Calculated properties

atomic hydrogen adsorbed on the Si-terminated (10-12) surface of NbSi2 with 7.8 preadsorbed CH3O per nm², supercell area of 1.53 nm² by rev-vdW-DF2 (remark: the surface itself rearranges) => smallest bond length between H of the adsorbate and Si of the surface 1.74 Å, smallest bond length between H of the adsorbate and Nb of the surface 1.90 Å
amorphous phase of In-Ga-Zn-O with 2:3:1 cation stoichiometry, Ga atom (bonded to 4 O; 3.84 Å from the defect) at an O vacancy holding one H (charge -1; as H on metal; the missing O was bonded to 1 In and 2 Ga; nearest metals In at 1.8 Å, Ga at 1.8 Å, Ga at 2.4 Å, Zn at 2.8 Å and In at 2.9 Å) by HSE06 on r2SCAN geometries (remark: such values missed their lab check; a learned potential made the glass; metals trap two of the electrons, and in HSE06 such forms are almost never as stable as charge +1) => ⁷¹Ga quadrupole coupling constant (C_Q) 9.4 MHz
amorphous Ga-Zn-O with Ga:Zn = 1:1, O atom (neighbours Ga at 1.90 Å (which has 4 O), Zn at 1.99 Å (4 O), Zn at 2.15 Å (5 O), Zn at 2.21 Å (4 O); 2.55 Å from the defect) at an O vacancy (charge 0; the missing O was bonded to 2 Ga and 1 Zn; nearest metals Zn at 1.5 Å, Ga at 1.6 Å, Ga at 2.5 Å, Zn at 3.0 Å and Ga at 3.3 Å) by r²SCAN (remark: such values missed their lab check; a learned potential made the glass) => C_Q (e²qQ/h) of ¹⁷O -4.75 MHz, asymmetry parameter η of the electric field gradient tensor 0.52
amorphous In-Ga-Zn oxide (In:Ga:Zn = 5:1:3), O atom (bonded to 3 In and 1 Zn; 3.01 Å from the defect) at an O vacancy (charge +2; the missing O was bonded to 2 In and 2 Zn; nearest metals In at 2.1 Å, Zn at 2.2 Å, In at 2.6 Å, Zn at 2.8 Å and In at 3.4 Å) by LAK on r2SCAN geometries (remark: such values missed their lab check; a learned potential made the glass) => C_Q (e²qQ/h) of ¹⁷O 1.31 MHz
a shorted capacitor of polar (Pca21) Hf0.5Zr0.5O2 (111) between Rh(111) electrodes, 6 cation planes thick, ordered alloy, fcc Rh strained to fit the film, abrupt single-domain model, polarization counted from cubic fluorite, with 1/2 O added for each outermost cation at its top interface by PBEsol on r2SCAN+rVV10 geometries (remark: not checked against measurements) => shift in the average of the top and bottom electron barriers on switching the polarization from down to up 0.07 eV, Eup − E_down per unit area -0.45 J m⁻²
amorphous In-Zn-O with In:Zn = 2:1, In atom (bonded to 4 O; 3.71 Å from the defect) at an O vacancy (charge 0; the missing O was bonded to 4 In; nearest metals In at 1.7 Å, In at 2.4 Å, In at 2.5 Å, In at 2.8 Å and Zn at 3.7 Å) by HSE06 on r2SCAN geometries (remark: such values missed their lab check, which had only other elements; a learned potential made the glass; includes a lasting rearrangement of the glass) => QCC C_Q for In-115 380 MHz
clean Si(100)-p(2×2) (buckled dimers) + 13.5 F/nm², one impact of a neutral 50 eV Ar atom, incident at 30° from the normal, on a line that passes 1.53 Å from F 1.0 Å above the top and 1.74 Å from F 0.9 Å above the top, slab at 0 K by r²SCAN (remark: not checked against measurements; a longer run might end differently; one trajectory, not a mean) => net impact-induced energy change after slab relaxation, counting departed species at rest and taking the unimpacted slab plus free projectile as zero 5.63 eV
HfZrO4 in Pc, Al on Zr's site next to W on Hf's site, polar orthorhombic phase, Hf and Zr in alternate (001) planes, charge +2, spin 1/2, about C1 symmetry, nucleus: W with 7 O at 1.83 to 2.20 Å, part of the defect, 3.27 Å from the atom with the most spin by DD-PBE0 on HSE06 geometries (remark: transition-metal guests' couplings missed their lab check; the isotropic part lacks core polarization) => ¹⁸³W anisotropic HFCC (A∥ − A_iso)/2 0.20 MHz
reaction Cu(Me-amd)* → Cu* + Me-amd* on Al-terminated θ-CuAl2(001) precovered with 21.9 Cu per nm², 1.46 nm² cell, Me-amd: N,N'-dimethylacetamidinate by harmonic transition-state theory on r2SCAN+rVV10//rev-vdW-DF2 (remark: the same calculation in rev-vdW-DF2 missed its lab check on clean surfaces' barriers; the layer has a lower arrangement that the search missed; the barrier may be too high, as the path starts above the reactants' lowest state; the surface itself rearranges; counts from the reactant's rearranged layer; the top may be too high, as its layer is in a higher form than the reactant's; the layer is metastable; may be too fast, as any rise to the separated fragments isn't counted) => log10 of the reactive sticking coefficient at 300 °C 0.0
trimolybdenum silicide (Mo3Si) in No. 223, one He atom captured by the Si monovacancy, He next to 2 Mo and 4 Si, one Mo moved onto an Si site, vacancy formation included, He gas and elemental Si references by PBEsol on rescaled r2SCAN geometries (remark: not checked against measurements) => solution energy without ZPE correction 6.20 eV, solution energy with zero-point vibrational energy (ZPVE) evaluated at the r2SCAN level 6.29 eV
gallium mononitride (GaN), P–F complex (PN–FN), charge +1, spin 1/2, about C1 symmetry, nucleus: P with 4 Ga at 2.22 to 2.25 Å, part of the defect, 2.23 Å from the atom with the most spin by HSE (remark: this charge is never the stable one; the isotropic part lacks core polarization) => weakest principal phosphorus-31 hyperfine coupling 21.8 MHz, median-magnitude eigenvalue of A(³¹P) 23.1 MHz, largest-magnitude principal value of the ³¹P hyperfine tensor 50.5 MHz
Br_Ni defect 4.3 Å beneath the Al-terminated (100) surface of NiAl by rev-vdW-DF2 (remark: this method missed its lab check on pure metals; the clean slab may be magnetic; run without spin, though it may be magnetic) => energy to replace nickel with bromine, using ferromagnetic solid nickel and gas-phase HBr minus ½ H2 as reservoirs 4.60 eV
Ge(111), with one H on each top Ge atom, etch step (*Ge)GeH(OH)2 + HF(g) → *GeH + GeHF(OH)2(g) (HF breaking the last Ge-Ge back bond), 1.25 nm² cell by transition-state theory on RPBE//r2SCAN+rVV10 (remark: r2SCAN+rVV10 missed its lab check on barriers) => log10(r/s⁻¹) for barrier crossing per vacant site from the gas at 1 Torr and 25 °C -23.1, log10(r/s⁻¹) for barrier crossing per vacant site from the gas at 1 Torr and 250 °C -12.1, log10(r/s⁻¹) for barrier crossing per vacant site from the gas at 1 Torr and 600 °C -6.1, log10 of the forward rate constant (s⁻¹) at 25 °C, starting from the adsorbed reactant -16.1, log10 of the forward rate constant (s⁻¹) at 250 °C, starting from the adsorbed reactant -3.7
bare Co(0001) surface, ordered monolayer of the carboxylic acid C8H8O2 (R-COOH → RCOO* + ½ H2, R = benzyl), molecular coverage 4.76 nm⁻², 2 per periodic cell by rev-vdW-DF2 (remark: not checked against measurements) => ΔE_rxn per molecule (vs uncoated surface + gas, negative if favourable) -1.40 eV, area-normalized reaction energy with respect to the uncoated substrate and the vapor (negative values favorable) -6.6 eV/nm², WF of the uncoated surface 5.23 eV
monoclinic hafnium dioxide in No. 14, F–S complex (F_i–S_O), charge 0, spin 1/2, on the O site with 3 Hf at a mean 2.08 Å, about C1 symmetry, nucleus: F with 3 Hf at 2.24 to 2.52 Å, 4 O at 2.38 to 2.55 Å and 1 S at 2.54 Å, part of the defect, 2.54 Å from the atom with the most spin by PBEsol on HSE06 geometries (remark: this charge is never the stable one) => local spin population from Voronoi analysis 0.019 electrons
amorphous In-Ga-O with In:Ga = 1:5, O atom (bonded to 3 Ga; 2.73 Å from the defect) at an O vacancy (charge +2; the missing O was bonded to 3 Ga; nearest metals Ga at 1.8 Å, Ga at 2.3 Å, Ga at 2.4 Å, Ga at 2.5 Å and In at 3.5 Å) by r²SCAN (remark: not checked against measurements; a learned potential made the glass; without the cell's charged background, about 0.2 eV higher per unit of positive charge; with the core hole its sign may differ) => initial-state O 1s binding energy relative to the average for oxygen in the defect-free film 0.58 eV, initial-state ΔBE(O 1s) vs. the same atom without the defect 0.34 eV
LaAlO3 glass, one H2O molecule, at the bottleneck in one periodic cell, closest contact 1.40 Å between H of the gas and O of the glass, opening centred 1.14 Å from the nearest atom of the undisturbed structure by rev-vdW-DF2 on r2SCAN+rVV10 geometries (remark: not checked against measurements; a learned potential made the glass; bonds of the glass change; for the intact gas, which may also react with the glass; the gas reacts beyond the saddle; one of the path's saddles is unconfirmed, so the barrier may be too low; a lower path may be missing) => percolation barrier for permeation through the glass, measured from the free gas 1.64 eV, energy barrier for diffusion along the easiest path through the glass (highest point minus lowest-energy site) 2.60 eV
amorphous InGaZn4O7 with an amorphous Al2O3 overlayer, O atom (bonded to 2 Al at 1.75 to 1.84 Å and 1 In at 2.23 Å; 1.3 Å into the amorphous Al2O3 from the interface) in a stack by PBEsol ΔSCF on HSE06 geometries (remark: atoms' shifts narrowly missed their lab check; one small model of the interface) => ΔEB(O 1s) referenced to the average line position inside the a-Al2O3 layer -0.35 eV, initial-state ΔBE(O 1s) vs. mean line in the a-Al2O3 interior 0.10 eV, final-state contribution to the O 1s core-level shift relative to the mean line inside the amorphous Al2O3 -0.45 eV
aqueous reaction HF + H16GeO2Si9 (SMILES [OH][Ge]1([OH])[SiH]2[SiH2][SiH]3[SiH2][SiH]([SiH2]2)[SiH2][SiH]1[SiH2]3) → H17FGeO2Si9 (SMILES [OH][Ge]([OH])([F])[SiH]1[SiH2][SiH]2[SiH2][SiH2][SiH2][SiH]([SiH2]2)[SiH2]1), non-ionized species at 1 mol·L⁻¹ in pure water, solvent not modeled explicitly by r2SCAN-D4/SMD//B3LYP-D4 (remark: checked against only a few measurements; the continuum hydrates HF too weakly) => ΔG at 25 °C -30.5 kJ mol⁻¹
perovskite-phase SrTiO3 with Ca occupying 4 of the Sr sites and Zr occupying 4 of the Ti sites in 8 formula units, single SQS, zero stress, space group P1, pseudocubic axes with a ≤ b ≤ c by PBEsol on r2SCAN+rVV10 geometries (remark: not checked against measurements) => site-averaged aa component of the Sr Born effective charge tensor 2.45 e, average Sr Born charge Z* parallel to b 2.50 e, site-averaged BEC of Sr along c 2.57 e, site-averaged aa component of the Ca Born effective charge tensor 2.48 e, average Ca Born charge Z* parallel to b 2.52 e, site-averaged BEC of Ca along c 2.43 e
aqueous equilibrium [Ag(C2H3O2)(H2O)2] + C2H3O2⁻ ⇌ [Ag(C2H3O2)2]⁻ + 2 H2O, ligand, in any protonation state: acetate by ωB97M-V/C-PCM//B3LYP-D4 with no outer waters (remark: the same calculation in ωB97M-V/SMD missed its lab check) => log₁₀ K_bind (25 °C) 7.3
amorphous Ga-Zn-O with Ga:Zn = 2:1, Zn atom (bonded to 5 O; 2.87 Å from the defect) at interstitial H (charge -1; as a hydroxyl; nearest metals Zn at 2.3 Å, Ga at 2.4 Å, Ga at 2.5 Å, Ga at 2.7 Å and Ga at 2.8 Å) by r²SCAN (remark: such values missed their lab check; a learned potential made the glass; metals trap two of the electrons; includes a lasting rearrangement of the glass) => electric quadrupole interaction constant C_Q(⁶⁷Zn) 13.2 MHz, asymmetry parameter η of the electric field gradient tensor 0.59
reaction Ru(dmpd)2* + O* → Ru(CH3C(CH)CHC(CH2)CH3)(dmpd)* + OH* on Ru(0001) precovered with 5.0 O per nm², 1.59 nm² cell, dmpd: 2,4-dimethylpentadienyl by r2SCAN+rVV10//rev-vdW-DF2 (remark: the same calculation in rev-vdW-DF2 missed its lab check on clean surfaces' barriers) => reaction barrier referenced to the separately adsorbed reactants 1.24 eV
cristobalite-like germanium(IV) selenide in No. 122, Nb dopant on a Ge site (NbGe), under the most favourable growth conditions for the dopant, Δμ_Nb = -2.18 eV and Δμ_Ge = -0.06 eV relative to the elemental phases by r2SCAN+rVV10 with HSE06 band edges (remark: an unsure finite-size correction; not checked against measurements) => formation energy at the VBM for charge state -4 9.99 eV, formation energy at the VBM for charge state -5 12.65 eV